{"formula": "TaMoN₂", "sg": "P3m1, no. 156", "xc": "PET-OMAD-S (machine-learned potential)", "formation energy [eV per atom]": -0.9}
{"formula": "Ti₃Al₅", "sg": "Pmmm, no. 47", "xc": "SCAN", "remark": "doubtful: it includes the strain energy of another functional's geometry", "formation energy [eV per atom]": -0.4}
{"formula": "LiNiOF", "sg": "P4/nmm, no. 129", "xc": "PBE+U", "formation energy [eV per atom]": -2.2}
{"formula": "ZrAl3-type Pd3In", "sg": "I4/mmm", "case": "started as I4/mmm (form 1)", "xc": "DFT (PBEsol)", "formation energy [eV per atom]": -0.5}